Simulation summary

r²SCAN run on Zn₃Ta in P-6m2 finished: length of lattice vector a = 2.837 Å, cell parameter along the c axis = 8.879 Å, D_calc = 10.12 g/cc, average nearest-neighbor distance ⟨d_NN⟩ = 2.716 Å, mean Zn–neighbor distance (12 nearest neighbors) = 2.784 Å
PBEsol run on Ga₄WCrTi₄ in P4/m finished: length of lattice vector a = 6.714 Å, cell parameter along the c axis = 3.398 Å, D_calc = 7.656 g/cc, average nearest-neighbor distance ⟨d_NN⟩ = 2.529 Å, mean Ga–neighbor distance (9 nearest neighbors) = 2.612 Å
HSE06+D3 run on NbS₂H, two-dimensional structure, 180°-twisted bilayer, S-on-Nb stacking finished: length of lattice vector a = 3.298 Å, out-of-plane distance between the outermost atoms = 9.604 Å, vertical separation of the two layer centers = 6.361 Å
r²SCAN run on SnSr₂BaO in P4/mmm finished: length of lattice vector a = 5.224 Å, cell parameter along the c axis = 5.356 Å, D_calc = 5.081 g/cc, average nearest-neighbor distance ⟨d_NN⟩ = 2.842 Å, mean Sr–neighbor distance (2 nearest neighbors) = 2.612 Å
r²SCAN run on CsRbMg2Sb2 in P4mm finished: length of lattice vector a = 4.916 Å, cell parameter along the c axis = 8.846 Å, D_calc = 3.966 g/cc, average nearest-neighbor distance ⟨d_NN⟩ = 3.218 Å, mean Mg–neighbor distance (4 nearest neighbors) = 2.935 Å
HSE06 run on cubic perovskite NbKO₃ finished: length of lattice vector a = 3.980 Å, D_calc = 4.741 g/cc, average nearest-neighbor distance ⟨d_NN⟩ = 2.155 Å, mean K–neighbor distance (12 nearest neighbors) = 2.814 Å; vs experimental value: a = 4.02 Å (E2_1 (perovskite type), listed as cubic, diffraction), density = 4.634 g/cm³ (cubic perovskite, calculated from crystal structure)
HSE06 run on KNaPo in P4/nmm finished: length of lattice vector a = 5.155 Å, cell parameter along the c axis = 8.522 Å, D_calc = 3.975 g/cc, average nearest-neighbor distance ⟨d_NN⟩ = 3.356 Å, mean Po–neighbor distance (9 nearest neighbors) = 3.518 Å
r²SCAN run on RuTa₃ in Cmcm finished: length of lattice vector a = 6.474 Å, lattice parameter b = 9.065 Å, cell parameter along the c axis = 4.554 Å, D_calc = 16.00 g/cc, average nearest-neighbor distance ⟨d_NN⟩ = 2.774 Å, mean Ru–neighbor distance (8 nearest neighbors) = 2.782 Å
r²SCAN run on Cu₃PdMg₂ in R-3m finished: length of lattice vector a = 4.867 Å, cell parameter along the c axis = 12.90 Å, D_calc = 6.507 g/cc, average nearest-neighbor distance ⟨d_NN⟩ = 2.599 Å, mean Pd–neighbor distance (12 nearest neighbors) = 2.715 Å
r²SCAN run on AlRe₄W in F-43m finished: length of lattice vector a = 7.229 Å, D_calc = 16.80 g/cc, average nearest-neighbor distance ⟨d_NN⟩ = 2.691 Å, mean Re–neighbor distance (6 nearest neighbors) = 2.556 Å
HSE06+D3 run on GeP, two-dimensional structure, two monolayers in the same orientation, phosphorus above phosphorus finished: length of lattice vector a = 3.614 Å, average nearest-neighbor distance ⟨d_NN⟩ = 2.332 Å, out-of-plane distance between the outermost atoms = 13.08 Å, vertical separation of the two layer centers = 8.548 Å
HSE06+D3 run on Sb₂SSe₂, two-dimensional structure, parallel-stacked bilayer, Se on top of S finished: length of lattice vector a = 3.957 Å, average nearest-neighbor distance ⟨d_NN⟩ = 2.786 Å, out-of-plane distance between the outermost atoms = 16.17 Å, vertical separation of the two layer centers = 9.555 Å